Calculated properties

| crystal | symmetry | case | functional | remark | result |
|---|---|---|---|---|---|
| β-Ga2O3 | C2/m | Cd on Ga's site, charge 0, spin 1/2, on the Ga site with 6 O at a mean 2.00 Å, about C1 symmetry, nucleus: O with 2 Ga at 1.88 to 2.02 Å and 1 Cd at 2.17 Å, with the most spin | hybrid DFT (HSE06) | - | ¹⁷O A-tensor eigenvalue of smallest magnitude 44.3 MHz; intermediate-magnitude principal value of the ¹⁷O hyperfine tensor 45.5 MHz; ¹⁷O principal hyperfine coupling constant (largest in magnitude) -203 MHz; core-polarisation term of the isotropic ¹⁷O HFCC 71.1 MHz |
| C2H2 adsorbed on Si-terminated ZrSi2(021) (c < a < b) | - | - | optB88-vdW//rev-vdW-DF2 | the same calculation in rev-vdW-DF2 missed its lab check | surface binding energy of the adsorbate, E_b (negative if bound) -2.46 eV; ΔE_f [CH4(g)/H2(g) reference] 1.97 eV |
| thermal ALD of CuAl2 on Al/Cu-terminated θ-CuAl2(101) from Cu(dmap)2, then AlH3(N(CH3)3) | - | doses: 10 Pa for 2 s then 100 Pa for 10 s, with 5 s purges, dmap: 1-dimethylamino-2-propoxide | a mean-field microkinetic model on RPBE//rev-vdW-DF2 (worse than guessing on published processes) | this model missed its lab check; the precursor already loosens a ligand as it lands; the model has no sink for the precursor's carbon, so any that stays limits growth; some by-products' volatility is assumed; saturation is unsure, as dense layers rebuild the surface; no growth of CuAl2, with solid Al2O3 favoured; that may be false, as this functional puts deposition too far uphill; the co-reactant alone keeps depositing its own metal; not yet steady; a gap in growth may be false, as a full layer can jam in the model | net Al GPC at 100 °C 0.00 atoms/nm²; net Cu GPC at 100 °C 0.00 atoms/nm² |
| α-cristobalite SiO2(101), 4.9 nm⁻² F, + 1.2 nm⁻² HF | - | recoil ejection of H2O from the surface, single trajectory, 0.2623 eV kick to the whole H2O along the outward normal, not covalently bound, O 0.46 Å below the topmost atom, 1.63 nm² surface cell at 0 K | r2SCAN molecular dynamics | may be off, as the trajectory didn't conserve energy well | magnetic moment summed over the atomic spheres of the H2O at 31.3 fs 0.00 μ_B; magnetic moment summed over the atomic spheres of the H2O at 62.8 fs 0.00 μ_B; magnetic moment summed over the atomic spheres of the H2O at 97.3 fs 0.00 μ_B; magnetic moment summed over the atomic spheres of the H2O at 133.3 fs 0.00 μ_B; magnetic moment summed over the atomic spheres of the H2O at 169.3 fs 0.00 μ_B |
| amorphous ternary oxide containing indium and gallium in a mole ratio of 1 to 2 | - | Ga atom (bonded to 4 O; 2.60 Å from the defect) at an O vacancy (charge +2; the missing O was bonded to 1 In and 2 Ga; nearest metals Ga at 1.8 Å, In at 2.1 Å, Ga at 2.6 Å, Ga at 3.2 Å and In at 3.3 Å) | LAK on r2SCAN geometries | such values missed their lab check; a learned potential made the glass; includes a lasting rearrangement of the glass | nuclear quadrupole coupling constant C_Q of ⁷¹Ga 33.0 MHz |
| (110) surface of MgF2 | - | ligand transfer F* + SiBr4 → Br* + SiFBr3, which hands Br to a top Mg atom (originally bonded to 5 F), in-plane supercell area: 1.58 nm2 | HSE06-D3(BJ)//r2SCAN+rVV10 | r2SCAN+rVV10 missed its lab check on barriers | reaction barrier with respect to the adsorbed reactant 0.70 eV; saddle-point energy relative to the separated reactants -0.22 eV; reverse activation barrier relative to the adsorbed products 0.53 eV |
| α-Al2O3(0001) hydroxylated to a bridging OH coverage of 15.3 nm⁻² | - | etch step *Al + *OH + HF(g) + H2O(g) → *Al-F + H2O(g) + H2O(g) (HF turning OH into H2O, with H2O as the proton's relay), in-plane supercell area: 1.37 nm2 | r2SCAN+rVV10 | a surface atom is also pulled from its site | ZPE(separated products) − ZPE(separated reactants) -0.02 eV |
| O-vacancy defect near the La-doped HfO2/SiO2/Si(001) interfaces | - | 4.8 Å into the amorphous HfO2 from interface 2, the first interface of SiO2 with HfO2, total charge 0, reaction: the O vacancy + H2 → 2 H on its cations | HISS | one path at one site in one model; not checked against measurements | apparent activation energy relative to the separated neutral site and gas-phase H2 0.31 eV; final-state energy on the reaction path, measured from the unreacted neutral site and isolated H2 -2.24 eV |
| initially bare Si(100), with buckled dimers (p(2×2)), after adding 10.2 Cl per nm² | - | one impact of a neutral 15 eV Ar atom, incident along the normal, on a line that passes 1.55 Å from Cl 0.7 Å below the top and 1.81 Å from Cl 1.9 Å below the top, slab at 0 K | r2SCAN molecular dynamics | one trajectory, not a mean | Ar projectile depth at deepest penetration (from the topmost host atom, positive downward) 2.97 Å; smallest projectile–Cl internuclear distance during the collision 2.07 Å; smallest projectile–Si internuclear distance during the collision 2.64 Å |
| monoclinic zirconia | - | chlorine–tantalum defect pair (Cl_O–Ta_Zr), charge +1, spin 1/2, on the O site with 3 Zr at a mean 2.09 Å, about C1 symmetry, nucleus: Zr with 7 O at 2.05 to 2.26 Å, 3.49 Å from the atom with the most spin | hybrid DFT (HSE06) | hardly checked against measurements for such a metal; the isotropic part is numerically unsure by about 3 MHz; the isotropic part lacks core polarization | ⁹¹Zr hyperfine interaction tensor eigenvalue closest to zero -6.82 MHz; intermediate-magnitude principal value of the ⁹¹Zr hyperfine tensor -8.28 MHz; A(⁹¹Zr) principal value (largest in magnitude) -8.98 MHz |
| interstitial H near the HfO2/In-terminated InAs(001) interface | - | 1.3 Å into the InAs from interface 1, the upper cation-terminated (001) face of InAs against HfO2, bonded to 1 O at charge +1, bonded to 1 O at charge -1 | hybrid DFT (HSE06) | one site in one model; one charge is only metastable; the H stays a proton, with its electrons on the stack's own atoms; its depth differs with its charge; this method missed its lab check | (+1/-1) charge transition level above the VBM of InAs 0.96 eV; E_CBM(InAs) − ε(+1/-1) -0.72 eV; thermodynamic charge-state transition energy (+1/-1) measured from the valence band top of amorphous HfO2 3.44 eV; E_c − E(+1/-1), amorphous HfO2 2.12 eV; (0/-1) charge transition level above the VBM of InAs -0.60 eV; E_CBM(InAs) − ε(0/-1) 0.84 eV |
| an extra La atom in amorphous Na2Si2O5 | - | Fermi level at mid-gap | DD-PBE0 on r2SCAN geometries | not checked against measurements; a learned potential made the glass | energetically favoured charge state 3 e |
| m-hafnium oxide | - | tungsten–vacancy defect pair (W_Hf–V_O), charge -1, spin 3/2, on the O site with 3 Hf at a mean 2.08 Å, about C1 symmetry, nucleus: O with 3 Hf at 2.08 to 2.14 Å, 2.82 Å from the atom with the most spin | hybrid DFT (HSE06) | - | ¹⁷O isotropic hyperfine coupling constant -5.72 MHz; ¹⁷O anisotropic HFCC A_aniso (A∥ = A_iso + 2A_aniso) -1.00 MHz; ¹⁷O quadrupolar coupling constant C_Q 1.70 MHz; η_Q 0.40; local spin population from Voronoi analysis 0.029 electrons; atomic s spin population ρ_s (PAW sphere) 0.002 electrons |
| rhombohedral LaAlO3 | R-3c | Ca on La's site next to N on O's site, charge +2, atom: N with 2 O at 1.51 Å, 1 Al at 1.84 Å, 1 Ca at 2.29 Å and 3 La at 3.17 to 3.24 Å, part of the defect | HSE06 ΔSCF on r2SCAN geometries | such values missed their lab check | N 1s XPS chemical shift vs. N on the O site (q = -1) 6.72 eV |
| the reaction MoOCl3* → MoOCl2* + Cl* on Mo(110) precovered with 10.7 Si per nm² | - | 1.12 nm² cell | rev-vdW-DF2 | this method missed its lab check on clean surfaces' barriers | apparent activation energy relative to the gas-phase reactant -2.14 eV; transition-state destabilization relative to the clean surface, both energies referenced to the gas (positive = less stable) 3.02 eV |
| additional O atom in a-Ti47N33O20 | - | mean across models, occupation ½ of the energetically most favourable site, ideal triplet O2 gas | PBEsol on rescaled r2SCAN geometries | not checked against measurements; the glass itself settled at a site, which makes this unsure; a cell of the glass isn't fully settled; a most stable site has a host atom moved to another place, and a lower one may have been missed; a learned potential made the glass | log₁₀(P_gas/1 bar) at T = 25 °C -150.2; log₁₀(P_gas/1 bar) at T = 100 °C -118.1; log₁₀(P_gas/1 bar) at T = 400 °C -61.3 |